A Ga atom (bonded to 4 O; 3.32 Å from the defect) at an O vacancy (charge +2; the missing O was bonded to 3 In; nearest metals In at 2.2 Å, In at 2.3 Å, In at 2.6 Å, Ga at 3.3 Å and Zn at 3.7 Å) in amorphous InGaZnO4 of low density (4.75 g/cm³) was studied in LAK on r2SCAN geometries (remark: such values missed their lab check; a learned potential made the glass; includes a lasting rearrangement of the glass), where its ⁷¹Ga QCC (C_Q) equals -10.1 MHz.